DFT results

formula	space group	case	functional	formation energy [eV]
rhombohedral Nb3C2	R-3m, No. 166	neutral C vacancy, at the C-rich extreme	r2SCAN meta-GGA	1.32
wurtz-stannite Cu2HgSiS4	-	neutral S vacancy, at the S-rich extreme	r2SCAN meta-GGA	1.99
orthorhombic AcHf2N3	Immm, No. 71	neutral N vacancy, at the N-rich extreme	r2SCAN meta-GGA	4.11
orthorhombic MgZn2S3	Cmc2_1, No. 36	neutral Zn vacancy, at the Zn-rich extreme	r2SCAN meta-GGA	4.73